r2SCAN+rVV10 run on YF3(010), reaction Y* + F* + Hacac(g) → Y(acac)* + HF(g) at a top Y atom (originally bonded to 8 F), 1.66 nm² cell (remark: not checked against measurements) finished: reaction energy of the ligand's uptake = -0.08 eV
DFT (r2SCAN) run on w-aluminum nitride, B_Al-B_Al associate, energetically preferred configuration in each charge state (remark: not checked against measurements) finished: relaxation volume (charge +1, Fermi level at the valence band top) = -14.4 Å³, relaxation volume (charge +1, Fermi level at the conduction band bottom) = -7.7 Å³, slope of the formation energy with tensile biaxial strain in the (001) plane (charge +1, Fermi level at the valence band top) = 348 meV/%, slope of the formation energy with tensile strain under uniaxial stress along [100] (charge +1, Fermi level at the valence band top, minimum over orientations) = 72 meV/%, slope of the formation energy with tensile strain under uniaxial stress along [100] (charge +1, Fermi level at the valence band top, maximum over orientations) = 189 meV/%